First-principles data

ZrBiCuS4 (Imma), P = 2 GPa | HSE06 hybrid DFT | calculated E_g 0.87 eV
Mg2Se3S (Pm) | r2SCAN+D4 (remark: doubtful) | hole effective mass (harmonic mean over directions) 0.580 mₑ
NiAuLaCa (Amm2) | DFT-LDA | enthalpy of formation -0.49 eV atom⁻¹
BeSiAs2 (Pna21) | DFT (PBEsol) | average volume per atom 18.7 Å³ per atom